{"compound": "zinc-blende BN", "system": "gallium-for-boron substitution, neutral", "method": "r2SCAN + T-matrix and Boltzmann transport", "remark": "this method missed its lab check", "defect density required to reduce the lattice thermal conductivity by 10% at 300 K [cm⁻³]": 3.3e+18, "defect density required to reduce the lattice thermal conductivity by 50% at 300 K [cm⁻³]": 6.7e+19}